First-principles data

Σ5 (740)/(810)[001] asymmetric tilt grain boundary in diamond-cubic Si by r²SCAN -> distance of closest approach between Si atoms 2.31 angstrom
WSi₂ (C11b) (433) twin boundary by r²SCAN -> minimum Si-Si internuclear distance 2.44 angstrom, shortest silicon-tungsten distance 2.41 angstrom, minimum W-W internuclear distance 3.02 angstrom